DFT results

With r²SCAN with HSE06 band edges, we obtain for W3Ta on amorphous HfSiO4 (remark: a learned potential made the glass; doubtful) a p-type Schottky barrier height of 4.607 eV.